When sodium hydride [#216] is calculated with DFT (r2SCAN), the density is 1.14 g/cm³, the energy above competing phases is 69 meV/atom and the cohesive energy is 1.93 eV/atom. Experimentally, NaH (Fm-3m) has a cohesive energy of 91.7 kcal/mol (atomization energy per formula unit). Experimentally, NaH (rock-salt, Fm-3m) has a density of 1.36 g/cm³.